Simulation summary

Within DFT-LDA, MgMnTeO6 (P312) (at 8 GPa) (remark: not the ground state) is found to have an electron effective mass m* of 0.91 mₑ.

Within r²SCAN, trigonal Ir7RhNi2 (P3m1) (+1.5% [0001] uniaxial strain) (remark: doubtful: the average over energy may be far from the value at the Fermi level itself, and can even change the other way) is found to have a density of states within about 0.2 eV of the Fermi energy of 1.367 states/eV per atom.

SrAg2Sn2 (Pmmn) was studied in DFT-LDA (remark: doubtful), where its density of states within about 0.2 eV of the Fermi energy equals 0.470 states/eV per atom.

Within HSE, SiGeS4 (I-4) is found to have a volume of 23.4 Å^3/atom.

trigonal Pt2In3 (P-3m1) was studied in r²SCAN, where its unit-cell edge length a equals 4.564 Å, its lattice parameter c equals 5.579 Å, its mass per unit volume equals 12.12 g cm⁻³ and its average nearest-neighbor distance ⟨dNN⟩ equals 2.734 Å. Measurements on it find a = 4.53, c = 5.51 Å (D5_13).

CsNaBi2Ti4O12 (Amm2) (-1.5% biaxial strain in the (001) plane) was studied in GGA-PBEsol (remark: doubtful), where its hole conductivity effective mass (directional harmonic mean) equals 1.459 mₑ.

TiHg (P4/nmm) was studied in GGA-PBEsol, where its magnetic moment equals 0.13 Bohr magnetons per atom.

Within HSE, monoclinic VZnCd2In3 (C2/m) is found to have a theoretical VBM–CBM gap of 0.00 eV.

tetragonal Mn3CoNi4 (I4/mmm) was studied in GGA-PBEsol, where its density of states within about 0.2 eV of the Fermi energy equals 1.320 states/eV per atom, its spin polarization near EF equals 5.10 % and its largest on-site spin moment equals 2.660 Bohr magnetons.

Within r2SCAN+D3(BJ), tetragonal Li2TlCl5 (I4mm) is found to have a median energy of optical transitions of 9.266 eV.

tetragonal Ti2NiZn5 (I4/mmm) (biaxial ε∥ = +0.5%, (110) plane) was studied in HSE, where its density of states within about 0.2 eV of the Fermi energy equals 0.478 states/eV per atom, its total energy per atom referenced to zero strain equals 0.261 meV atom⁻¹ and its average in-plane normal stress (+ tensile, − compressive) equals 0.658 GPa.

ScZr4Tl5 (P4/mmm) was studied in GGA-PBEsol, where its E_form equals -0.22 eV/atom.

hexagonal SrAgSb (P-6m2) was studied in GGA-PBEsol, where its density of states within about 0.2 eV of the Fermi energy equals 0.167 states/eV per atom, its modulus of rigidity (Hill average) equals 29.72 GPa, its E_VRH equals 74.37 GPa, its elastic tensor component C11 equals 122.0 GPa, its elastic tensor component C12 equals 48.47 GPa and its elastic tensor component C13 equals 23.01 GPa.

orthorhombic SrCo2Ga5 (Immm) was studied in GGA-PBEsol, where its unit-cell edge length a equals 3.960 Å, its lattice constant b equals 6.859 Å, its lattice parameter c equals 9.936 Å, its mass per unit volume equals 6.819 g cm⁻³ and its average nearest-neighbor distance ⟨dNN⟩ equals 2.443 Å.

Within SevenNet-l3i5 (machine-learned potential), tetragonal CrCu4 (I4/m) is found to have a B0 of 130 GPa.

rhombohedral MnS (R-3m) was studied in r2SCAN+rVV10, where its electron effective mass m* equals 1.34 mₑ.